Relaxed structures from a DFT study of a Ga vacancy near the interface of Al2O3 on Ga-terminated GaAs(001)

They can include metastable forms and reference structures, such as a clean host or a free molecule. Learned potentials proposed many of the starting structures, and made any amorphous part.

A periodic cell (Al56As48Ga55H2O95, charge +1), relaxed in r2SCAN:
256
Lattice="11.3358 0 0 0 11.3358 0 -0.0466 0.1965 31.2178" pbc="T T T"
Ga 8.636 8.704 0.164
Ga 2.547 8.832 0.242
Ga 8.133 2.742 0.269
O 1.702 4.1 0.264
Ga 5.761 5.505 0.328
Ga 0.093 11.261 0.322
Ga 5.238 0.479 0.497
Ga 2.83 2.914 0.992
As 9.781 4.301 1.39
As 1.222 7.166 1.487
As 7.022 7.279 1.494
As 4.068 10.069 1.72
As 9.836 10.078 1.759
As 1.298 1.344 1.923
As 6.922 1.473 1.894
As 4.33 4.457 1.974
Ga 8.413 5.747 2.911
Ga 11.177 2.974 2.99
Ga 5.565 8.614 3.015
Ga 11.25 8.555 3.05
Ga 2.653 5.864 3.051
Ga 8.375 0.048 3.232
Ga 2.747 0.028 3.306
Ga 5.655 2.973 3.35
As 9.79 7.151 4.445
As 9.798 1.573 4.511
As 1.291 4.353 4.457
As 4.119 7.251 4.495
As 4.151 1.522 4.648
As 7.089 4.449 4.578
As 1.285 9.934 4.59
As 6.884 9.988 4.591
Ga 11.253 0.143 5.893
Ga 11.203 5.746 5.869
Ga 5.549 5.816 5.906
Ga 8.347 8.536 5.897
Ga 2.693 2.962 5.972
Ga 8.418 2.956 5.971
Ga 2.771 8.642 6.006
Ga 5.467 0.074 6.107
As 1.359 7.134 7.331
As 9.78 10.052 7.27
As 1.287 1.522 7.378
As 6.991 1.525 7.374
As 4.161 4.388 7.356
As 9.81 4.394 7.361
As 6.921 7.204 7.4
As 3.95 10.079 7.597
Ga 10.969 8.345 8.462
Ga 11.199 2.956 8.729
Ga 8.421 0.115 8.768
Ga 5.546 2.918 8.776
Ga 8.353 5.743 8.774
Ga 2.748 5.755 8.819
Ga 5.522 8.663 8.82
Ga 2.315 0.092 9.164
As 4.143 1.467 10.18
As 9.889 1.476 10.164
As 1.37 4.284 10.152
As 7.003 4.301 10.219
As 9.82 7.154 10.201
As 7.051 10.013 10.174
As 4.188 7.17 10.29
Ga 0.362 0.11 11.208
Ga 0.02 5.746 11.522
Ga 5.629 0.084 11.555
Ga 8.446 2.836 11.614
Ga 2.821 2.926 11.6
As 2.703 8.642 11.642
Ga 8.5 8.667 11.626
Ga 5.681 5.773 11.681
As 10.122 10.046 12.84
As 9.946 4.302 12.905
As 1.436 1.494 12.991
As 4.223 4.325 12.977
As 7.079 7.257 13.044
As 7.034 1.411 13.079
As 1.424 7.061 13.085
As 4.319 9.956 13.053
Ga 8.556 5.745 14.245
Ga 2.915 0.136 14.41
Ga -0.007 2.94 14.401
Ga 5.559 2.906 14.409
Ga 0.023 8.622 14.438
Ga 8.587 11.286 14.383
Ga 2.878 5.637 14.502
Ga 5.635 8.544 14.63
As 7.05 4.429 15.561
As 9.925 1.47 15.771
As 9.907 7.055 15.787
As 1.628 9.953 15.766
As 1.394 4.279 15.945
As 4.054 7.174 15.919
As 4.171 1.606 15.964
As 7.196 9.95 16.025
Ga 8.277 2.877 16.872
Ga 0.27 0.177 16.963
Ga 5.68 5.794 17.047
Ga 5.886 0.376 17.2
Ga 0.21 5.972 17.313
Ga 8.261 8.01 17.328
Ga 2.417 2.703 17.604
Ga 2.675 8.591 17.707
O 7.046 1.769 17.859
O 6.715 7.152 17.932
O 0.941 7.679 17.893
H 5.097 4.713 18.022
O 1.329 1.223 18.178
O 8.755 3.686 18.43
O 11.209 10.397 18.416
O 4.354 8.389 18.625
O 4.846 11.223 18.661
O 9.463 7.99 18.848
Al 11.136 8.692 18.81
O 11.291 5.082 18.91
O 2.869 3.881 18.977
O 2.367 9.979 19.204
Al 7.58 2.425 19.486
Al 5.854 7.609 19.527
Al 1.151 11.281 19.557
Al 10.065 3.868 19.669
Al 4.081 9.745 19.779
Al 5.242 0.792 20.086
O 6.425 3.772 20.064
Al 4.415 4.045 20.074
Al 1.414 4.75 20.126
O 4.937 6.048 20.192
O 6.953 0.757 20.299
O 9.167 2.302 20.297
O 0.377 3.165 20.336
O 1.904 6.602 20.277
O 7.366 6.899 20.392
O 6.103 9.304 20.406
Al 8.904 7.682 20.575
O 0.011 8.597 20.584
O 4.379 2.23 20.676
O 9.078 4.906 20.849
Al 7.266 5.187 20.806
O 10.922 11.278 20.765
O 1.884 0.878 20.997
Al 3.491 6.695 21.029
O 3.871 8.443 21.147
O 8.762 9.365 21.096
Al 7.354 10.497 21.193
O 4.316 11.018 21.161
O 3.099 4.647 21.259
Al 9.759 1.121 21.351
Al 0.597 7.07 21.412
Al 10.428 9.799 21.588
Al 0.921 2.203 21.666
O 0.336 5.287 21.652
Al 3.42 1.177 21.81
O 9.91 7.132 22.042
O 8.584 0.241 22.223
Al 5.037 9.268 22.256
Al 10.015 5.255 22.392
O 6.772 5.201 22.517
O 10.787 1.846 22.616
O 2.181 2.742 22.815
O 6.485 10.324 22.829
O 3.557 6.552 22.901
Al 2.986 4.48 23.022
O 1.065 7.68 23.021
O 6.052 7.866 23.032
O 6.682 2.105 23.26
O 9.032 3.85 23.309
Al 5.402 6.179 23.323
O 10.765 9.69 23.324
O 4.001 0.84 23.452
Al 7.241 3.79 23.508
O 4.637 4.371 23.608
O 3.732 9.401 23.599
Al 7.669 0.345 23.753
Al 10.662 7.619 23.83
Al 2.66 7.911 23.798
Al 9.853 2.452 24
O 10.644 5.822 24.028
Al 7.15 8.851 24.094
O 1.499 0.692 24.28
Al 5.343 1.615 24.276
Al 0.386 10.673 24.478
Al 3.085 10.893 24.458
Al 1.547 2.575 24.613
O 2.039 4.442 24.555
O 8.254 10.187 24.565
O 8.774 7.805 24.686
O 8.767 1.395 24.842
O 11.164 3.086 24.962
O 1.768 9.691 25.021
O 5.29 6.284 25.077
O 6.427 0.493 25.213
O 6.813 4.212 25.154
Al 4.999 4.452 25.401
Al 10.865 4.803 25.406
O 4.677 2.645 25.514
O 2.331 7.182 25.474
Al 9.485 9.383 25.51
O 11.022 8.173 25.574
O 6.111 8.955 25.623
O 10.611 10.78 25.831
O 3.988 11.394 25.942
Al 2.243 5.459 26.017
Al 1.338 8.464 26.235
O 9.384 5.13 26.338
Al 5.841 7.334 26.344
Al 7.789 1.155 26.421
O 2.027 2.308 26.38
Al 5.645 10.522 26.379
Al 8.952 7.097 26.506
Al 3.701 1.731 26.607
Al 7.593 4.57 26.713
O 3.752 4.86 26.651
O 0.624 5.232 26.742
O 7.328 6.504 26.82
O 7.918 2.785 27.046
O 8.867 8.913 27.099
O 4.6 7.232 27.591
Al 10.533 11.094 27.56
O 6.669 11.498 27.622
O 9.067 0.688 27.812
Al 0.857 2.306 27.775
O 6.046 4.528 27.808
O 2.077 9.018 27.766
O 4.822 9.835 27.859
O 0.694 0.561 28.031
O 10.667 3.166 27.997
O 9.936 6.918 28.003
Al 10.393 5.175 28.104
O 4.338 1.681 28.227
Al 4.502 5.534 28.264
Al 9.006 2.657 28.439
Al 3.735 8.536 28.403
O 10.995 9.706 28.523
O 8.624 4.515 28.768
Al 9.645 8.55 28.767
Al 4.821 11.316 28.777
Al 1.411 10.357 28.926
O 1.845 2.842 29.133
O 3.039 5.371 29.141
Al 7.678 11.46 29.223
Al 6.946 4.867 29.298
O 3.013 11.291 29.308
Al 3.122 1.722 29.541
O 0.09 5.355 29.589
O 5.681 6.048 29.738
O 8.405 9.844 29.719
Al 1.703 4.579 29.802
O 8.27 1.851 29.889
O 3.493 8.481 30.085
O 5.992 11.457 30.099
H 10.737 0.964 30.407
O 9.761 7.729 30.481
O 1.148 10.155 30.718
O 6.876 4.226 30.935
O 3.912 1.98 31.073
Ga 10.835 6.263 31.139

A periodic cell (Al56As48Ga55H2O95, charge +1), relaxed in HSE06:
256
Lattice="11.3358 0 0 0 11.3358 0 -0.0466 0.1965 31.2178" pbc="T T T"
O 1.716 4.082 0.24
Ga 8.638 8.684 0.15
Ga 2.543 8.809 0.232
Ga 8.131 2.729 0.256
Ga 5.769 5.481 0.317
Ga 0.101 11.235 0.318
Ga 5.229 0.454 0.492
Ga 2.825 2.889 0.981
As 9.775 4.279 1.4
As 1.217 7.14 1.485
As 7.026 7.253 1.489
As 4.056 10.043 1.728
As 9.855 10.04 1.748
As 1.293 1.323 1.927
As 6.925 1.453 1.885
As 4.335 4.429 1.96
Ga 8.408 5.725 2.926
Ga 11.171 2.944 3.006
Ga 2.648 5.821 3.04
Ga 5.566 8.584 3.011
Ga 11.243 8.513 3.067
Ga 8.403 0.024 3.203
Ga 5.655 2.954 3.345
Ga 2.724 11.332 3.32
As 9.793 1.54 4.533
As 1.286 4.319 4.467
As 9.783 7.111 4.47
As 4.112 7.204 4.478
As 6.951 9.94 4.549
As 4.158 1.489 4.632
As 7.083 4.422 4.6
As 1.248 9.911 4.617
Ga 11.204 5.715 5.895
Ga 5.528 5.785 5.926
Ga 8.377 8.518 5.947
Ga 5.579 0.059 6.001
Ga 11.169 0.068 5.964
Ga 2.685 2.912 5.965
Ga 8.414 2.924 5.999
Ga 2.736 8.565 5.981
As 1.279 7.135 7.335
As 1.288 1.45 7.393
As 6.984 1.497 7.411
As 4.143 4.326 7.367
As 9.825 4.329 7.396
As 6.921 7.169 7.417
As 4.147 9.983 7.403
As 9.731 9.992 7.408
Ga 2.675 5.72 8.734
Ga 11.187 8.536 8.748
Ga 2.752 0.06 8.821
Ga 5.542 2.89 8.821
Ga 11.197 2.866 8.786
Ga 8.358 5.723 8.779
Ga 5.559 8.634 8.872
Ga 8.292 11.382 8.896
As 1.288 4.314 10.138
As 9.819 1.435 10.237
As 6.966 4.322 10.239
As 4.064 7.156 10.204
As 9.739 7.187 10.183
As 1.308 9.912 10.222
As 4.147 1.454 10.269
As 6.793 10.082 10.426
Ga 2.689 2.918 11.54
Ga 11.214 5.75 11.49
Ga 8.377 2.846 11.645
Ga 5.547 5.777 11.643
Ga 8.386 8.662 11.618
Ga 11.293 0.084 11.687
As 2.816 8.644 11.747
Ga 5.226 11.408 12.078
As 4.148 4.29 12.948
As 9.907 4.29 12.928
As 1.3 7.097 12.966
As 6.979 7.25 13.035
As 1.444 1.485 13.057
As 6.989 1.46 13.146
As 9.889 9.964 13.068
Ga 3.287 0.121 14.126
Ga 8.543 5.774 14.26
Ga 0.003 2.968 14.44
Ga 5.551 2.979 14.447
Ga 2.816 5.693 14.387
Ga 0.072 8.645 14.498
Ga 8.484 11.351 14.492
Ga 5.778 8.432 14.824
As 7.059 4.472 15.602
As 1.816 10.023 15.637
As 9.948 1.483 15.805
As 9.916 7.078 15.804
As 4.167 1.636 15.949
As 1.412 4.339 15.939
As 3.989 7.217 15.858
As 7.176 10.003 16.125
Ga 0.388 0.197 16.896
Ga 8.295 2.894 16.898
Ga 5.679 5.869 17.021
Ga 5.847 0.444 17.241
Ga 0.227 5.999 17.327
Ga 8.281 8.024 17.358
Ga 2.454 2.734 17.59
Ga 2.677 8.666 17.691
O 7.06 1.79 17.878
O 6.708 7.202 17.935
O 0.962 7.717 17.876
H 4.976 4.861 17.981
O 1.369 1.251 18.153
O 11.275 10.412 18.34
O 8.749 3.716 18.453
O 4.352 8.421 18.609
O 4.83 11.271 18.698
Al 11.16 8.724 18.798
O 11.296 5.102 18.914
O 9.481 8.024 18.854
O 2.892 3.886 18.987
O 2.378 10.006 19.194
Al 7.575 2.453 19.499
Al 5.839 7.637 19.539
Al 1.162 11.312 19.527
Al 10.059 3.898 19.684
Al 4.088 9.768 19.783
Al 5.239 0.808 20.135
O 6.401 3.795 20.053
Al 4.405 4.045 20.105
Al 1.406 4.769 20.136
O 4.943 6.064 20.213
O 6.951 0.777 20.316
O 9.159 2.33 20.309
O 0.374 3.185 20.335
O 1.905 6.61 20.287
O 7.367 6.924 20.381
O 6.099 9.33 20.407
Al 8.909 7.7 20.574
O 0.02 8.617 20.572
O 4.377 2.243 20.717
O 10.908 11.287 20.718
Al 7.241 5.214 20.801
O 9.059 4.936 20.851
O 1.875 0.892 20.984
Al 3.493 6.706 21.039
O 3.887 8.45 21.136
O 8.765 9.382 21.085
Al 7.356 10.511 21.198
O 4.304 11.027 21.184
Al 9.756 1.128 21.334
O 3.091 4.659 21.272
Al 0.59 7.085 21.408
O 0.317 5.305 21.639
Al 10.431 9.815 21.573
Al 0.915 2.213 21.655
Al 3.398 1.192 21.83
O 9.917 7.155 22.034
O 8.59 0.246 22.219
Al 5.039 9.278 22.259
Al 10.003 5.273 22.387
O 6.764 5.208 22.515
O 10.785 1.846 22.599
O 2.183 2.733 22.807
O 6.491 10.331 22.829
O 3.563 6.568 22.904
Al 2.994 4.476 23.031
O 1.067 7.689 23.013
O 6.056 7.877 23.036
O 6.682 2.111 23.267
O 9.03 3.857 23.299
Al 5.401 6.19 23.33
O 10.774 9.702 23.304
O 4 0.849 23.461
Al 7.238 3.798 23.506
O 4.64 4.385 23.617
O 3.732 9.406 23.592
Al 7.677 0.345 23.752
Al 10.668 7.63 23.82
Al 2.658 7.923 23.797
Al 9.848 2.455 23.982
O 10.637 5.833 24.016
Al 7.153 8.855 24.1
O 1.5 0.684 24.27
Al 5.349 1.613 24.284
O 2.033 4.434 24.544
Al 0.39 10.663 24.474
Al 3.09 10.896 24.455
Al 1.542 2.567 24.606
O 8.26 10.186 24.561
O 8.779 7.81 24.683
O 8.773 1.395 24.83
O 11.162 3.087 24.938
O 1.778 9.687 25.009
O 5.305 6.29 25.08
O 6.437 0.49 25.21
O 6.822 4.219 25.151
Al 5.014 4.459 25.41
Al 10.864 4.803 25.386
O 4.683 2.649 25.515
O 2.323 7.18 25.464
Al 9.49 9.379 25.506
O 11.03 8.184 25.556
O 6.12 8.956 25.627
O 10.616 10.773 25.825
O 3.998 11.397 25.932
Al 2.24 5.456 26.004
Al 1.34 8.465 26.224
O 9.389 5.13 26.322
Al 5.853 7.334 26.349
Al 7.796 1.147 26.413
O 2.023 2.296 26.369
Al 5.651 10.523 26.377
Al 8.957 7.094 26.499
Al 3.703 1.731 26.598
O 3.749 4.868 26.632
Al 7.604 4.568 26.714
O 0.622 5.226 26.72
O 7.338 6.504 26.822
O 7.915 2.776 27.031
O 8.879 8.905 27.095
O 4.605 7.236 27.587
Al 10.531 11.081 27.555
O 6.674 11.493 27.614
O 9.068 0.68 27.795
Al 0.852 2.294 27.766
O 6.034 4.528 27.779
O 2.078 9.015 27.751
O 4.821 9.836 27.848
O 0.688 0.552 28.024
O 10.663 3.159 27.982
O 9.948 6.911 27.985
Al 10.394 5.167 28.083
O 4.334 1.673 28.219
Al 4.489 5.536 28.25
Al 9.003 2.649 28.42
Al 3.734 8.538 28.393
O 10.999 9.696 28.515
O 8.605 4.509 28.725
Al 9.653 8.538 28.76
Al 4.817 11.312 28.769
Al 1.413 10.347 28.917
O 1.846 2.83 29.115
O 3.013 5.371 29.1
Al 7.677 11.45 29.214
Al 6.929 4.85 29.274
O 3.01 11.282 29.287
Al 3.116 1.707 29.528
O 0.078 5.332 29.579
O 5.66 6.014 29.727
O 8.406 9.836 29.712
Al 1.698 4.569 29.783
O 8.275 1.843 29.872
O 3.486 8.476 30.068
O 5.988 11.446 30.088
H 10.735 0.946 30.409
O 9.757 7.71 30.464
O 1.158 10.141 30.705
O 6.888 4.217 30.911
O 3.898 1.949 31.063
Ga 10.83 6.241 31.132

A periodic cell (Al56As48Ga55H2O95, net moment 1 μB), relaxed in HSE06:
256
Lattice="11.3358 0 0 0 11.3358 0 -0.0466 0.1965 31.2178" pbc="T T T"
O 1.732 4.084 0.237
Ga 8.666 8.697 0.15
Ga 2.566 8.824 0.225
Ga 8.159 2.745 0.252
Ga 5.797 5.501 0.316
Ga 0.131 11.255 0.313
Ga 5.259 0.471 0.483
Ga 2.857 2.904 0.975
As 9.809 4.293 1.381
As 1.251 7.153 1.47
As 7.063 7.267 1.482
As 4.095 10.054 1.704
As 9.891 10.055 1.739
As 1.333 1.334 1.919
As 6.957 1.464 1.872
As 4.366 4.444 1.951
Ga 8.455 5.741 2.913
Ga 11.213 2.967 2.988
Ga 2.688 5.845 3.032
Ga 5.606 8.603 3
Ga 11.29 8.531 3.054
Ga 8.444 0.043 3.192
Ga 5.695 2.969 3.331
Ga 2.781 11.347 3.302
As 1.322 4.348 4.446
As 9.839 7.121 4.447
As 9.84 1.563 4.507
As 4.158 7.226 4.462
As 6.993 9.959 4.529
As 4.203 1.509 4.616
As 7.133 4.434 4.571
As 1.317 9.92 4.587
Ga 11.251 0.097 5.915
Ga 2.73 2.948 5.938
Ga 11.259 5.742 5.903
Ga 5.583 5.802 5.899
Ga 8.433 8.533 5.914
Ga 5.626 0.078 5.989
Ga 8.467 2.948 5.982
Ga 2.785 8.577 5.984
As 4.193 4.359 7.328
As 1.341 7.147 7.344
As 9.838 10 7.319
As 1.332 1.497 7.353
As 7.04 1.523 7.378
As 9.875 4.347 7.386
As 6.993 7.167 7.372
As 4.193 10.009 7.384
Ga 2.77 0.085 8.8
Ga 8.448 0.071 8.776
Ga 5.581 2.928 8.785
Ga 11.267 2.904 8.793
Ga 8.419 5.746 8.788
Ga 2.778 5.774 8.769
Ga 5.594 8.606 8.824
Ga 11.285 8.602 8.762
As 1.373 4.327 10.147
As 4.204 1.486 10.204
As 9.872 1.46 10.212
As 6.995 4.344 10.219
As 4.137 7.212 10.212
As 9.838 7.191 10.164
As 1.377 9.977 10.206
As 7.029 10.033 10.201
Ga 11.273 5.745 11.513
Ga 2.751 2.902 11.572
Ga 8.427 8.6 11.606
Ga 8.39 2.846 11.655
Ga 5.579 5.83 11.664
Ga 5.558 11.347 11.687
Ga -0.005 11.403 11.694
As 9.89 4.304 12.926
As 4.064 9.853 12.863
As 4.148 4.335 12.961
As 6.974 1.438 13.103
As 1.406 1.519 13.073
As 1.235 7.022 13.132
As 6.98 7.274 13.062
As 9.873 9.971 13.053
Ga 8.485 5.766 14.249
Ga 2.976 0.09 14.379
Ga 5.493 2.935 14.418
Ga 11.287 2.974 14.444
Ga 2.803 5.683 14.483
Ga 11.312 8.629 14.528
Ga 5.471 8.7 14.524
Ga 8.425 11.315 14.502
As 6.992 4.445 15.584
As 9.873 1.488 15.799
As 9.839 7.049 15.826
As 1.606 9.983 15.782
As 4.013 7.22 15.887
As 4.117 1.624 15.985
As 1.358 4.306 15.97
As 7.065 9.954 16.069
Ga 8.223 2.89 16.9
Ga 0.236 0.198 16.978
Ga 5.62 5.843 17.044
Ga 5.821 0.4 17.231
Ga 0.163 5.979 17.333
Ga 8.197 8.042 17.342
Ga 2.395 2.709 17.612
Ga 2.647 8.577 17.683
O 7 1.779 17.897
O 0.901 7.68 17.911
H 5.024 4.776 18.042
O 6.667 7.17 17.96
O 1.297 1.235 18.195
O 11.174 10.414 18.431
O 8.711 3.684 18.466
O 4.312 8.389 18.655
O 4.801 11.223 18.698
Al 11.104 8.708 18.811
O 11.255 5.077 18.929
O 9.424 8.021 18.856
O 2.834 3.877 19.007
O 2.322 9.981 19.221
Al 7.55 2.438 19.506
Al 5.816 7.618 19.549
Al 1.124 11.288 19.557
Al 10.029 3.875 19.691
Al 4.021 9.746 19.793
Al 5.218 0.78 20.114
O 6.386 3.778 20.084
Al 4.385 4.039 20.086
Al 1.381 4.749 20.131
O 4.928 6.056 20.233
O 6.927 0.75 20.326
O 9.133 2.307 20.324
O 1.886 6.591 20.29
O 0.342 3.169 20.358
O 7.347 6.911 20.403
O 6.072 9.303 20.454
Al 8.884 7.693 20.576
O -0.022 8.592 20.587
O 4.358 2.222 20.694
Al 7.226 5.201 20.811
O 10.902 11.278 20.783
O 9.04 4.914 20.865
O 1.859 0.883 21.006
Al 3.471 6.69 21.044
O 8.739 9.37 21.111
O 3.835 8.44 21.168
Al 7.334 10.499 21.212
O 4.284 11.011 21.188
O 3.086 4.649 21.279
Al 9.74 1.121 21.36
Al 0.576 7.071 21.409
Al 10.406 9.796 21.592
Al 0.899 2.203 21.672
O 0.303 5.295 21.651
Al 3.393 1.178 21.82
O 9.888 7.141 22.049
O 8.57 0.239 22.235
Al 5.027 9.268 22.246
Al 9.989 5.268 22.392
O 6.755 5.204 22.529
O 10.769 1.843 22.625
O 2.163 2.739 22.821
O 6.475 10.324 22.85
O 3.548 6.55 22.916
Al 2.983 4.476 23.034
O 1.055 7.685 23.014
O 6.039 7.871 23.044
O 6.676 2.11 23.271
O 9.022 3.857 23.318
Al 5.391 6.184 23.33
O 10.75 9.683 23.328
O 3.988 0.852 23.46
Al 7.231 3.796 23.512
O 4.63 4.375 23.625
O 3.726 9.404 23.602
Al 7.662 0.346 23.761
Al 10.655 7.624 23.823
Al 2.651 7.919 23.788
Al 9.839 2.458 24.001
O 10.633 5.829 24.023
Al 7.135 8.864 24.093
O 1.49 0.682 24.275
Al 5.337 1.618 24.279
Al 0.381 10.662 24.473
Al 3.081 10.893 24.453
Al 1.535 2.567 24.608
O 2.025 4.437 24.555
O 8.244 10.19 24.578
O 8.775 7.812 24.686
O 8.762 1.394 24.842
O 11.157 3.084 24.957
O 1.765 9.688 25.011
O 5.304 6.283 25.083
O 6.422 0.497 25.214
O 6.817 4.211 25.159
Al 5.009 4.455 25.411
Al 10.871 4.804 25.39
O 4.678 2.647 25.518
O 2.323 7.182 25.465
Al 9.484 9.379 25.502
O 11.022 8.173 25.567
O 6.114 8.954 25.628
O 10.61 10.774 25.825
O 3.989 11.393 25.933
Al 2.243 5.46 26.007
Al 1.335 8.463 26.223
O 9.394 5.129 26.327
Al 5.857 7.331 26.343
Al 7.791 1.15 26.416
O 2.024 2.295 26.37
Al 5.648 10.523 26.37
Al 8.964 7.097 26.497
Al 3.7 1.725 26.597
O 3.751 4.87 26.64
Al 7.607 4.57 26.713
O 0.625 5.23 26.729
O 7.343 6.504 26.82
O 7.919 2.778 27.038
O 8.882 8.907 27.097
O 4.612 7.237 27.584
Al 10.533 11.081 27.553
O 6.678 11.493 27.611
O 2.084 9.017 27.747
O 9.071 0.68 27.799
Al 0.858 2.294 27.768
O 6.043 4.53 27.787
O 4.828 9.84 27.846
O 0.691 0.553 28.02
O 10.672 3.16 27.986
O 9.95 6.912 27.988
Al 10.405 5.171 28.082
O 4.346 1.677 28.212
Al 4.503 5.54 28.253
Al 9.011 2.655 28.421
Al 3.741 8.542 28.385
O 11.009 9.696 28.51
O 8.618 4.513 28.729
Al 9.662 8.541 28.757
Al 4.833 11.318 28.763
Al 1.422 10.353 28.91
O 1.857 2.832 29.112
O 3.035 5.372 29.112
Al 7.693 11.455 29.21
Al 6.945 4.861 29.274
O 3.022 11.29 29.279
Al 3.132 1.713 29.525
O 0.097 5.34 29.572
O 5.682 6.031 29.724
O 8.421 9.844 29.71
Al 1.712 4.571 29.782
O 8.291 1.849 29.873
O 3.503 8.481 30.06
O 6.007 11.454 30.079
H 10.768 0.968 30.403
O 9.781 7.722 30.46
O 1.176 10.151 30.696
O 6.909 4.23 30.91
O 3.927 1.964 31.051
Ga 10.857 6.255 31.126
